* single Ru adatom on Mo(110) with Ag in a quarter of its top layer: r²SCAN+rVV10 (remark: the adatom is metastable, as it's lower once it enters or rearranges the surface; the added element's arrangement is assumed) energy change for site exchange with a surface atom -0.950 eV
* a single Ru adatom on Cu(111) with Bi in a quarter of its top layer: r²SCAN+rVV10 (remark: the adatom is metastable, as it's lower once it enters or rearranges the surface; functionals disagree on its spin; the added element's arrangement is assumed) energy change for site exchange with a surface atom -1.506 eV
* a single Mo adatom on Ag(110): r²SCAN+rVV10 (remark: the adatom is metastable, as it's lower once it enters or rearranges the surface) energy change for site exchange with a surface atom -0.332 eV
* individual Ta atom on the (111) surface of Al: r²SCAN+rVV10 energy change for site exchange with a surface atom -3.212 eV